{"compound": "TaRh₂Al", "space_group": "P4/mmm", "system": "(110) surface plane, d_slab = 6.1 Å", "method": "HSE03", "remark": "doubtful: it includes the strain energy of another functional's geometry", "E_surf [J/m²]": 2.5}
{"compound": "SrPd₂Bi", "space_group": "Pna2₁", "system": "(100) surface plane, d_slab = 11.6 Å", "method": "PBEsol", "workfunction [eV]": 2.9}
{"compound": "Ca₂Pt₄ZnSn₃", "space_group": "C222", "system": "In_Sn (4-fold site), 1/9 substitution", "method": "r2SCAN", "remark": "doubtful: it relaxed to a cell whose proportions differ from the given one's by over 8%", "near-Fermi-level density of states (DOS, window half-width ≈ 0.4 eV) [states/eV per atom]": 0.466}
{"compound": "ScRh₃Si₇", "space_group": "R3̄c", "system": "Ga_Si (9-fold site), 1/28 substitution", "method": "HSEsol", "near-Fermi-level density of states (DOS, window half-width ≈ 0.4 eV) [states/eV per atom]": 0.062}
{"compound": "Mg₃Sc₂SiO₈", "space_group": "Cm", "system": "Bi_Mg (site 1 of 3), 1/6 substitution", "method": "DD-RSH-CAM", "calculated widest band gap in the vicinity of the Fermi level [eV]": 2.914, "calculated gap between the highest occupied and lowest unoccupied levels [eV]": 2.848, "total magnetic moment per cell [μ_B]": 1, "largest local spin magnetic moment μ_spin [μ_B]": 0.333}
{"compound": "La₃Ru₂", "space_group": "R3̄c", "method": "PBEsol", "near-Fermi-level density of states (DOS, window half-width ≈ 0.4 eV) [states/eV per atom]": 0.691}
{"compound": "Zr₂Ti₃NbN₆", "space_group": "Pmm2", "system": "Ti_Zr⁰ (site 2 of 2), relative to the pure elements, supercell of 48 atoms", "method": "HSE06", "remark": "doubtful: it includes the strain energy of another functional's geometry", "E_form [eV]": -0.1}
{"compound": "La₃Pt₄Ge₂", "space_group": "C2/m", "system": "(010) surface plane, d_slab = 6.5 Å", "method": "HSE06", "workfunction [eV]": 3.6}